Calculated properties

An ordered monolayer of the phosphonic acid C4H11O3P (R-PO(OH)2 → RPO3H* + ½ H2, R = butyl) on bare Au(111) (3.43 molecules per nm², 1 per cell) was studied in rev-vdW-DF2 (remark: this kind of calculation missed its lab check; without the herringbone reconstruction), where its monolayer thickness (from the uncoated surface's top atom to the molecules', not counting H) equals 6.0 Å. bulk InAs (F-43m) in which 3.7% of the arsenic sites are occupied by oxygen (impurity density 6.6×10²⁰ cm⁻³) (neutral impurity under periodic boundary conditions, site-symmetry group -43m, cell constrained to the undoped r2SCAN+rVV10 lattice) was studied in r2SCAN (remark: not checked against measurements), where its mean nearest-neighbor distance of O equals 2.336 Å, its displacement of O from the lattice site equals 0.00 Å and its mean nearest-neighbor distance of the replaced atom in the undoped host equals 2.634 Å. Within DD-r2SCAN, a missing indium atom in monoclinic ZnGaInO4 in P2/m, monoclinic (chemically ordered cations, lowest-energy relaxed structure in each charge state) (remark: not checked against measurements) is found to have a relaxation volume (charge -2, Fermi level at the valence band top) of 1.8 Å³ and a relaxation volume (charge -2, Fermi level at the conduction band bottom) of -5.6 Å³. a single interstitial Li atom in a-SiOCN:H with 11% H (most stable site in each amorphous cell, cell-averaged) was studied in DD-PBE0 on r2SCAN geometries (remark: not checked against measurements; the glass is a bond-switching model; charge or spin leaves the guest in some cells), where its transition level above valence band (+1/0) equals 5.44 eV. Within scalar-relativistic r2SCAN, a pair of neutral Be and Fe atoms in vacuum (sign convention: + for a positive Fe end, state: lowest found) is found to have a dipole moment (1.4 Å apart) of 1.38 D, a dipole moment (1.5 Å apart) of 1.68 D, a dipole moment (1.6 Å apart) of 1.92 D, a dipole moment (1.8 Å apart) of 1.38 D and a dipole moment (2 Å apart) of 1.31 D. Within HSE06 on r2SCAN+rVV10 cells, silicon-rich hydrogenated amorphous silicon nitride (SiN:H) with 13% H (remark: the glass is a bond-switching model) is found to have a calculated gap with tail states of 3.29 eV. Fluorine in an interstitial position in GaP (q = -1, defect density 1×10²⁰ cm⁻³, without phonon-carrier scattering) was studied in r2SCAN + T-matrix and Boltzmann transport (remark: this method missed its lab check on dopants that give free carriers; the defect's scattering is probably a little low), where its lattice thermal conductivity at 300 K (with only the defect's force-constant change, as if it had no mass) equals 48.3 W/(m K). an O vacancy with added 2 F near the interface of amorphous Al2O3 on amorphous InGaZnO4 (5.1 Å into the amorphous Al2O3 from interface 1) was studied in HISS (remark: one site in one model; not checked against measurements), where its binding energy (positive if bound) relative to 2 free F atoms (charge 0 before and after) equals 12.33 eV. The (110) surface of Rh2Si in Pnma (outer planes as cut: Rh/Rh/Rh/Si at depths of 0.0/0.2/0.6/0.8 Å, axes: 5.5 × 3.9 × 7.4 Å) was studied in optB88-vdW//rev-vdW-DF2 (remark: not checked against measurements), where its surface energy (at mid-range chemical potentials) equals 2.45 J/m2. Titanium in an interstitial position in α-Al2O3 in R-3c, rhombohedral was studied in HSE06 (remark: a lower state may be missing; a further charge may be stable; this method missed its lab check), where its lowest stable charge equals 0.00 e. gaseous FeCp (name: (cyclopentadienyl)iron) was studied in B2GP-PLYP-D3(BJ)//ωB97X-D3(BJ) (remark: a ground state's spin is unsure), where its vertical ionization energy equals 6.83 eV. the gas-phase abstraction Ru(C6H6)(chd) + NH2 → Ru(cyclo[CH2CHCHCHCHCH])(C6H6) + NH3 (chd: 1,3-cyclohexadiene) was studied in transition-state theory with Eckart tunneling on PW6B95-D3(BJ)//ωB97X-D3(BJ) (remark: not checked against measurements), where its log10 of the rate constant in cm³ molecule⁻¹ s⁻¹ (100 °C, high-pressure limit) equals -14.2, its log10 of the rate constant in cm³ molecule⁻¹ s⁻¹ (200 °C, high-pressure limit) equals -14.1, its log10 of the rate constant in cm³ molecule⁻¹ s⁻¹ (300 °C, high-pressure limit) equals -13.9 and its log10 of the rate constant in cm³ molecule⁻¹ s⁻¹ (400 °C, high-pressure limit) equals -13.8. Within r2SCAN on HSE06 geometries, a complex of substitutional aluminum and substitutional aluminum in Si (charge -1, spin 1/2, about D3d symmetry, nucleus: Si with 4 Si at 2.35 to 2.36 Å, 3.74 Å from the atom with the most spin, mean of 6 alike) is found to have a net spin on the atom (in its Voronoi cell) of 0.027 electrons. Within ωB97M-V/SMD//B3LYP-D4 with 12 explicit outer waters, the aqueous equilibrium [Fe(NH2OH)(H2O)5]²⁺ ⇌ [Fe(NH2OH)(OH)(H2O)4]⁺ + H⁺ (ligand, in any protonation state: hydroxylamine) (remark: this method missed its lab check; the method's mean absolute error on like measurements is 1.6 log units) is found to have a pKa at 25 °C of 10.1 and a standard Gibbs energy of reaction at 25 °C of 57.8 kJ/mol. wurtzite-type GaN with lutetium substituted on 8.33% of the cation sites (film orientation (0001), +2% biaxial strain, Ga44Lu4N48 simulation cell, one quasi-random structure) was studied in r2SCAN+rVV10, where its volume per cation site equals 24.02 Å³, its c/a ratio equals 1.564, its mean internal parameter u equals 0.3847 and its mean in-plane stress (positive if tensile) equals 7.4 GPa. Within r2SCAN, Si (Fd-3m) with Al on 0.463% of the Si sites (2.3×10²⁰ cm⁻³) (periodic array of neutral dopants, at the undoped r2SCAN lattice) (remark: not checked against measurements) is found to have a calculated change in the band gap from the dopants' lattice strain alone of 0.002 eV.